crystal; system; theory; remark; result
amorphous Si₃N₄ surface with 4.3 NH₂ nm⁻² and 4.3 NH nm⁻²; reaction N-H* + Ru(PhEt)(Et-chd) → N-Ru(PhEt)(Et-chd·H)* (Ru(PhEt)(Et-chd) = (1-ethyl-1,4-cyclohexadiene)(ethylbenzene)ruthenium), 1.16 nm² cell; HSE06-D3(BJ)//r²SCAN+rVV10; "r2SCAN+rVV10 missed its lab check on barriers; a lower path may exist; crowded by its periodic images; its edge-sharing tetrahedra may be unusually reactive; one patch of a glass that a learned potential made; the slab has a lower form"; activation barrier (from the adsorbed state) 2.04 eV
amorphous InGaZnO₄; "Zn atom (bonded to 4 O; to 5 O without the defect; 2.80 Å from the defect) at an O vacancy holding one H (charge +1; as H on metal; the missing O was bonded to 1 In, 1 Ga and 2 Zn; nearest metals Ga at 1.9 Å, In at 2.3 Å, Zn at 2.6 Å, Zn at 3.1 Å and In at 3.6 Å)"; DFT (r2SCAN); "such values missed their lab check; a learned potential made the glass; includes a lasting rearrangement of the glass"; "quadrupole coupling C_Q of ⁶⁷Zn 29.4 MHz; field-gradient asymmetry η 0.83"
baddeleyite-type HfO₂; Ni-for-Hf substitution (Ni_Hf), charge +2, spin 1, about C1 symmetry, nucleus: Ni with 6 O at 1.84 to 2.01 Å, part of the defect, 1.94 Å from the atom with the most spin; DD-PBE0 on HSE06 geometries; "not checked against measurements; a lower, rearranged state exists"; quadrupole coupling eQVzz/h of ⁶¹Ni 14.1 MHz
a-TiO₂ with a surface OH coverage of 4.1 per nm²; reaction O-H* + MoCp2H2 → O-MoH2(C5H5)* + CpH (MoCp2H2 = bis(cyclopentadienyl)dihydridomolybdenum), 1.46 nm² cell, gas at 10 Pa; transition-state theory on r²SCAN+rVV10; "this method missed its lab check on sticking probabilities; a lower path may exist; one patch of a glass that a learned potential made; with estimated vibrations"; "log10 of the prefactor of the reaction from the adsorbed state in s⁻¹ (250 °C) 11.6; log10 of the rate constant of the reaction from the adsorbed state in s⁻¹ (250 °C) -2.2"
SF₆ on the bare copper (111) surface; coverage 1.14 per nm², reacted: split into SF3 (unbound) and 3 × F (on Cu), 3 S-F bonds opened; r²SCAN+rVV10; "this method missed its lab check; other products may be lower"; reactive adsorption energy from the gas (negative if exothermic) -2.09 eV
(2,4-dimethylpentadienyl)(ethylcyclopentadienyl)ruthenium adsorbed on α-cristobalite SiO2(101) with 4.9 single silanols per nm²; coverage 0.61 per nm², intact; r²SCAN+rVV10; -; "deformation energy of the surface 0.19 eV; deformation energy of the adsorbate 0.06 eV; interaction energy of the deformed adsorbate and surface -1.30 eV; nonlocal dispersion term of the adsorption energy -0.52 eV"
the reaction SiF2CH3* → SiFCH3* + F* on Si-terminated CoSi2(111); -; harmonic transition-state theory on rev-vdW-DF2; this method missed its lab check on barriers; "log10 of the forward rate constant in s⁻¹ (200 °C) 7.4; log10 of the forward rate constant in s⁻¹ (300 °C) 8.2; log10 of the forward rate constant in s⁻¹ (400 °C) 8.8; log10 of the backward rate constant in s⁻¹ (300 °C, per site at unit coverages) 11.0"
CHCCHCHCCH_ads on tungsten (110); -; RPBE//rev-vdW-DF2; the same calculation in rev-vdW-DF2 missed its lab check; "adsorption energy (negative if bound) -7.05 eV; formation energy (against CH4(g) and H2(g)) 4.73 eV"